DFT results

A surface Ru atom (bonded to 6 Al and 4 Ru, and to N of the adsorbate; 0.2 Å above the adsorbate-free surface's top heavy atom) beside intact adsorbed N2 on clean (110) surface of RuAl (coverage 1.00 × 10¹⁴ cm⁻²) was studied in r²SCAN on r²SCAN+rVV10 geometries, where its Bader charge of Ru (ground state) equals -1.45 e and its Bader charge of Ru (with the core hole, counting its charge) equals -1.34 e.

Within r²SCAN on r²SCAN+rVV10 geometries, a surface Ru atom (bonded to 9 Ru, and to Cl and Mo of the adsorbate; 0.1 Å above the adsorbate-free surface's top heavy atom; one of 2 alike) beside intact adsorbed MoCl5 on bare Ru(0001) (coverage 0.99 per nm²) is found to have a Bader charge of Ru (ground state) of 0.05 e and a Bader charge of Ru (with the core hole, counting its charge) of -0.23 e.

Within r2SCAN, Ru on Ir's site in amorphous Ir45Ta55 (mean over sites) (remark: a learned potential made the glass) is found to have a Bader charge of Ru of -0.76 e, a Bader volume of Ru of 16.8 Å³, a magnetic moment of Ru of 0.0 μB and a distance from Ru to its nearest atom of 2.59 Å.

Within r2SCAN, Ru diffusion by exchange with a vacancy in tungsten disilicide (I4/mmm) (occupying the W lattice site, associated with a missing W atom) is found to have a Bader charge of Ru (at the transition state) of -0.75 e, a magnetic moment of Ru (at the transition state) of 0.0 μB, a relaxation volume (at the transition state) of 6.6 Å³, a shortest Ru-Si distance (at the transition state) of 2.54 Å and a shortest Ru-W distance (at the transition state) of 3.11 Å.

Ru interstitial in a-Cu50Zr50 (geometry-optimized from the largest cavities, site average) was studied in r2SCAN (remark: a learned potential made the glass), where its Bader charge of Ru (at the easiest hop's saddle) equals -1.62 e, its Bader volume of Ru (at the easiest hop's saddle) equals 22.8 Å³, its magnetic moment of Ru (at the easiest hop's saddle) equals 0.0 μB and its distance from Ru to its nearest atom (at the easiest hop's saddle) equals 2.49 Å.

A Ru atom (bonded to 8 C, and to Mo of the surface) of intact adsorbed RuCpEt(CO)2 on clean Mo(110) surface (coverage 0.89 × 10¹⁴ cm⁻²) was studied in r²SCAN on r²SCAN+rVV10 geometries, where its Bader charge of Ru (ground state) equals 0.51 e, its Bader charge of Ru (with the core hole, counting its charge) equals 0.17 e and its adsorbate's gain of Bader electrons with the core hole (which overstates the charge transfer) equals 0.97.

amorphous Cu50Ta50 with one Ta atom replaced by Ru (unweighted average over sites) was studied in r2SCAN (remark: a learned potential made the glass), where its Bader charge of Ru equals -1.00 e, its Bader volume of Ru equals 18.5 Å³, its magnetic moment of Ru equals 0.0 μB and its distance from Ru to its nearest atom equals 2.50 Å.

Within r2SCAN, Ru diffusion by exchange with a vacancy in tantalum carbide (Fm-3m) (occupying the C lattice site, associated with a missing C atom) is found to have a Bader charge of Ru (in the lowest state) of -1.39 e, a magnetic moment of Ru (in the lowest state) of 0.0 μB, a relaxation volume (in the lowest state) of 11.9 Å³ and a shortest Ru-Ta distance (in the lowest state) of 2.41 Å.

Within r²SCAN on r²SCAN+rVV10 geometries, a Ru atom (bonded to 4 O, and to N of the surface) of intact adsorbed RuO4 on amorphous Si3N4 with 4.3 NH2 and 4.3 NH per nm² (coverage 0.86 per nm²) (remark: one small patch, and a learned potential made the glass; the surface is metastable, as it has a lower form; a bond of the surface opens; less sure, as electrons probably drifted into a level that the hole pulls down) is found to have a Bader charge of Ru (with the core hole, counting its charge) of 1.40 e, a local spin moment of Ru (with the core hole) of 0.00 μB and an adsorbate's gain of Bader electrons with the core hole (which overstates the charge transfer) of 0.74.

Ru diffusion by exchange with a vacancy in titanium carbide (Fm-3m) (occupying the C lattice site, associated with a missing C atom) was studied in r2SCAN, where its Bader charge of Ru (in the lowest state) equals -1.04 e, its magnetic moment of Ru (in the lowest state) equals 0.0 μB, its relaxation volume (in the lowest state) equals 15.0 Å³, its shortest Ru-Ti distance (in the lowest state) equals 2.11 Å and its shortest Ru-C distance (in the lowest state) equals 2.55 Å.

Within r²SCAN+rVV10, single ruthenium atom on free-standing graphene with a V6 hexavacancy (one ring) (as adsorbed) is found to have a Bader charge of Ru of 0.81 e and a shortest Ru-C distance of 1.96 Å.